DFT results

RP-type layered perovskite Ba4Zr3O10, stress-free, space group I4/mmm, the ideal Ruddlesden-Popper cell's axes a ≤ b, single domain at 0 K and fixed strain by r2SCAN+rVV10 with PBEsol's Born charges and ε∞ (remark: not checked against measurements) => secant permittivity along b between ±1 MV/cm 44.4, change in polarization along b on applying 1 MV/cm 3.84 μC cm⁻², dielectric energy density at an applied field of 1 MV/cm in the b direction 1.92 J/cm³
gas-phase reaction MoF2(OH)3 → MoF2(OH)2 + OH by PBE0-D3(BJ) (remark: not checked against measurements) => bond dissociation enthalpy (BDE) at 298 K 331.2 kJ/mol, reaction entropy at 298 K and 1 bar 170 J/(mol K)
bare Mo(110) slab, MoO2Cl2 adsorbed on a full inhibitor layer of methoxytrimethylsilane (bound by SiMe3(OMe) → SiC4H11O* + ½ H2; 2.6 per nm²), less one molecule per cell,, 1.54 nm² cell, gas at 10 Pa by transition-state theory on r2SCAN+rVV10 (remark: not checked against measurements; with estimated vibrations) => log10(θ) at adsorption-desorption equilibrium for the intact molecule, 400 °C, reactions ignored 0.0
BCl3_ads on nickel (111) by rev-vdW-DF2 (remark: this method missed its lab check on binding energies) => harmonic Gibbs free energy of adsorption at 10 Pa and 200 °C 0.06 eV, harmonic Gibbs free energy of adsorption at 10 Pa and 300 °C 0.30 eV, harmonic Gibbs free energy of adsorption at 10 Pa and 400 °C 0.54 eV
the reaction AlHI2* → AlI2* + H* on Al/Ir-terminated IrAl(110) by rev-vdW-DF2 (remark: this method puts whole depositions too far uphill; a bond is so stretched that an adsorbate may be little more than its pieces) => energy of reaction with all species adsorbed separately -0.10 eV
4H-SiC in No. 186, substitutional P on the C site, 4H polytype, quasi-cubic (k) C site, charge +1, no free-carrier scattering, 1e20 defects/cm³, averaged over directions by HSE06 (partly with r2SCAN force constants) + T-matrix and Boltzmann transport (remark: the same calculation in r2SCAN missed its lab check on dopants that give free carriers) => lattice thermal conductivity κL at room temperature in the mass-only approximation for defect scattering 379 W/(m·K)
amorphous-phase In2O3, In atom (bonded to 6 O; 2.83 Å from the defect) at interstitial H (charge +1; as a hydroxyl; nearest metals In at 2.7 Å, In at 2.7 Å, In at 2.8 Å, In at 3.1 Å and In at 3.3 Å) by HSE06 on r2SCAN geometries (remark: such values missed their lab check, which had only other elements; a learned potential made the glass; includes a lasting rearrangement of the glass; the sign means little, as η is near 1) => ¹¹⁵In quadrupolar coupling constant C_Q 129 MHz
hydroxylated low-cristobalite SiO2(101) with 4.9 non-geminal silanols per nm², etch step (*O)3Si(OH) + HF(g) → (*O)2SiF(OH) + *OH (HF breaking the Si-O back bond, with a neighbouring group of the surface as the proton's relay), 1.63 nm² cell by HSE06-D3(BJ)//r2SCAN+rVV10 (remark: r2SCAN+rVV10 missed its lab check on barriers; a lower path may exist) => barrier height measured from the adsorbed state 2.20 eV, transition-state energy relative to the separated reactants 1.53 eV, Eb,rev 1.24 eV
monoclinic HfO2 in P21/c, C on O's site next to C on O's site, charge -2, at a 4-fold site of O and a 3-fold site of O, C1 symmetry, local vibrational mode: the highest of 2, mainly a stretch of C-C by HSE06 at r2SCAN's lattice (remark: its lab check passed, but had no case like this) => mode frequency (harmonic) 999 cm-1
bcc Mo(110) / 4 atomic planes of bcc Ta(110) / CsCl-type NiAl(110) junction, listed from the bottom up, matched at 6:6:4 surface cells, strained by up to 2.4%, each crystal's close-packed rows turned from the last one's by 0° then 16° by r2SCAN + Landauer transport (remark: this method missed its lab check on sharp joins of pure metals; an idealized interface; a layer is distorted or partly rebuilt) => ASR (area-specific resistance) 2.42 fΩ m², mean electron reflection probability for incidence from the lower Mo 73.3 %, R̄ (incident from the upper NiAl) 71.6 %, Landauer conductance per unit area 0.2998 ×10¹⁵ S/m²
clean a-InGaZnO4 slab, Al atom (in C4H10Al; bonded to 2 C, and to 2 O of the surface) of reacted AlEt3 (split into C4H10Al (on O) and C2H5 (on Ga)), coverage 0.86 per nm² by PBEsol ΔSCF on r2SCAN+rVV10 geometries (remark: not checked against measurements; one small patch, and a learned potential made the glass; other products may be lower) => Al 2p3/2 binding energy shift with respect to Al bound to 3 C in gas-phase triethylaluminum -0.82 eV
8-cation-layer α-Al2O3(01-12) slab (corundum, R-3c) in vacuum, indexed on a 4.8 × 4.8 × 13.0 Å cell, with 1 HF taken up on each face per 24 Å² cell by one-shot HSE06 on r2SCAN+rVV10 orbitals and geometries (remark: not checked against measurements; sensitive to the arrangement of H; the k-mesh can miss a band edge) => average ionization potential of the two surfaces 9.04 eV, mean electron affinity of the two faces 2.34 eV, calculated energy band gap (counting any surface states) 6.70 eV
amorphous indium gallium zinc oxide with an atomic ratio of In:Ga:Zn = 1:3:2, Ga atom (bonded to 4 O at 1.82 to 1.85 Å), defect-free, quenched sample 2 by HSE06 on r2SCAN geometries (remark: such values missed their lab check; a learned potential made the glass) => ⁷¹Ga NMR quadrupolar coupling parameter C_Q -12.8 MHz
Si(111):H (1 H per topmost Si), ordered monolayer of the alkene C13H26 (Si-H* + R-CH=CH2 → Si-CH2CH2R*, R = undecyl), 3.91 molecules per nm², 2 per cell by optB88-vdW on rev-vdW-DF2 geometries (remark: this kind of calculation missed its lab check; such changes were mostly too negative) => WF shift vs. uncoated substrate (flat-band vacuum-level step) -0.66 eV
Si0.5Ge0.5(100) fully covered by OH–Si–Ge–H dimers, with the adsorbates on alternating sides of the row, etch step (*Ge)(*GeH)(*Si)Si(OH) + H2O(g) → (*Ge)(*Si)Si(OH)2 + *GeH2 (H2O breaking the Si-Ge dimer bond), at the Si that starts bonded to O at 1.66, Si at 2.36, Ge at 2.40 and Ge at 2.46 Å, whose 2.46 Å bond breaks, 1.22 nm² cell by r2SCAN+rVV10 (remark: one random arrangement of the alloy) => outward dipole moment of the cell at the TS relative to the unreacted surface 0.22 e Å, charge q on the reacting Si at the TS geometry by Hirshfeld partitioning 0.24 e, charge q on the reacting Ge at the TS geometry by Hirshfeld partitioning -0.05 e, charge q on the reacting O at the TS geometry by Hirshfeld partitioning -0.13 e, charge q on the reacting H at the TS geometry by Hirshfeld partitioning 0.15 e, outward dipole moment of the cell with the products adsorbed, relative to the unreacted surface -0.02 e Å
interstitial O near the interfaces of the HfO2/SiO2/Si(110) structure, 0.7 Å into the amorphous SiO2 from interface 3, the second interface of SiO2 with HfO2, bonded to 1 Hf + 1 O at charge 0, bonded to 3 Hf at charge -2 by r²SCAN (remark: one site in one model; a lower state of another sort isn't counted; the defect moves or rebonds away from this site; its depth differs with its charge; the same calculation in HSE06 missed its lab check) => U_eff = E(q+1) + E(q−1) − 2E(q) at q = -1 -0.05 eV
gaseous AlH(CF3)⁻, singlet, anion of: hydrido(trifluoromethyl)aluminium by ωB97X-D3(BJ) => q_Hirshfeld(Al) -0.23 e, q_Hirshfeld(H) -0.26 e, Hirshfeld charge of the trifluoromethyl group -0.51 e
reaction BC* → B* + C* on Si-terminated C54-TiSi2(111) by harmonic transition-state theory on RPBE//rev-vdW-DF2 (remark: the surface itself rearranges; the saddle has no imaginary mode on a rigid slab) => log10 of the reverse rate constant in s⁻¹ at 300 °C, per site at unit coverages 2.7
amorphous TiO2 with 4.1 OH/nm², acetic acid adsorbed, 1.46 nm² cell, gas at 10 Pa by transition-state theory on rev-vdW-DF2//r2SCAN+rVV10 (remark: not checked against measurements; one patch of a glass that a learned potential made) => log10(θ) at adsorption-desorption equilibrium for the intact molecule, 250 °C, reactions ignored -3.2
MgO in No. 225, substitutional N on the O site, charge +1, 2 unpaired electrons, no free-carrier scattering, 1e20 defects/cm³ by r2SCAN + T-matrix and Boltzmann transport (remark: this method missed its lab check on dopants that give free carriers; the defect's scattering is probably a little low; leaves out scattering by the defect's spin or reorientation) => phonon thermal conductivity at room temperature with mean free paths limited to 20 nm by boundary scattering 16.6 W/(m·K), phonon thermal conductivity at room temperature with mean free paths limited to 100 nm by boundary scattering 25.3 W/(m·K), phonon thermal conductivity at room temperature with mean free paths limited to 1000 nm by boundary scattering 33.2 W/(m·K)
wurtzite Al0.75Sc0.25N with Lu on 12.5% of the cation sites, stress-free, one quasi-random Al30Sc12Lu6N48 cell by HSE (remark: this method missed its lab check) => calculated energy band gap (counting any defect levels) 4.54 eV
polar orthorhombic (Pca21) ZrO2 with Si on 3.12% of the cation sites and uncompensated vacancies on 1.56% of the O sites, stress-free, one quasi-random Zr31SiO63 cell, single domain, axis 1 the long one and 3 along the polarization as counted from fluorite by r²SCAN (remark: not checked against measurements) => piezoelectric coefficient e33 -1.63 C m⁻², piezoelectric coefficient e31 -1.72 C m⁻², piezoelectric coefficient e32 -1.59 C m⁻², piezoelectric coefficient e15 -0.32 C m⁻², piezoelectric coefficient e24 1.03 C m⁻²
Cr(CO)6 on the bare rhodium (111) surface, coverage 1.01 per nm², intact by r2SCAN+rVV10 (remark: at best metastable, as a reacted form is lower in r2SCAN+rVV10) => shortest non-bonded adsorbate O to surface Rh distance 2.85 Å
the reaction CHCHCHCHCC* → CCHCHCHCC* + H* on Mo/N-terminated β-Mo2N(001) by rev-vdW-DF2 => transition-state C–H bond length for the bond being broken 1.40 Å, transition-state imaginary-mode wavenumber with immobile slab atoms, sign dropped 599 cm-1, net Bader charge of the adsorbate at the transition state -2.00 e, ΔZPE‡ (forward) -0.17 eV